## HgGaTeI (P3m1)
rVV10 results
elastic constant C44: 10.97 GPa
Poisson's ratio (Voigt–Reuss–Hill average): 0.285

## monoclinic In₂ZnCu₂Se₄S (Cm)
r2SCAN+D4 results
remark: doubtful: it includes the strain energy of another functional's geometry
formation energy referenced to the Cm phases of Cu₂ZnIn₂Se₅ and Cu₂ZnIn₂S₅: 2.584 meV atom⁻¹

## trigonal Ni₂LaMgAs₂ (P3̄m1), (101̄0)-oriented surface, 10.7 Å film
DFT (PBEsol) results
work function: 4.56 eV

## orthorhombic PdYAs (Pnma), (100)-oriented surface, 6.9 Å film
DFT (PBEsol) results
theoretical VBM–CBM gap: 0.00 eV

## GaAl2B2N5 (Imm2)
r2SCAN meta-GGA results
a: 2.875 Å
b-axis lattice constant: 14.27 Å
lattice parameter c: 4.209 Å
mass density: 4.141 g cm⁻³
mean nearest-neighbour distance: 1.693 Å
average N nearest-neighbor distance: 1.628 Å

## orthorhombic VCuK₂S₄ (Fddd), (100)-oriented surface, 5.3 Å film
r2SCAN meta-GGA results
largest atomic spin magnetic moment: 1.744 Bohr magnetons

## rhombohedral Pt₂TiZrSi₂ (R3m), (112̄0)-oriented surface, 8.4 Å film
BEEF-vdW results
remark: doubtful: it includes the strain energy of another functional's geometry
surface energy σ: 2.01 J/m²

## monoclinic In₃Bi₂SbTe₉ (Cm), sheet, 2 layers
DFT-LDA results
remark: doubtful
conduction band minimum below the vacuum level: 5.19 eV

## tetragonal ordered ZnSe₀.₅Te₀.₅ (I4̄2d), (110)-oriented surface, 18.6 Å film
SOGGA results
theoretical minimum direct band gap: 1.401 eV
expt.: bulk ZnSe0.5Te0.5 (alloy, F-43m): band gap = 2.12 eV

## tetragonal WLiRbO₄ (I4̄)
DFT (PBEsol) results
enthalpy of formation: -2.26 eV per atom

## Au4Al (Cmmm)
DFT (PBEsol) results
theoretical VBM–CBM gap: 0.00 eV
expt.: Au4Al (cubic): band gap = 0 eV (metallic, no gap)

## tetragonal Zn₂PCl (I4̄2d)
r2SCAN meta-GGA results
elastic constant C44: 21.81 GPa
maximum phonon frequency at Γ (simulation cell): 421.8 1/cm
Poisson's ratio (Voigt–Reuss–Hill average): 0.342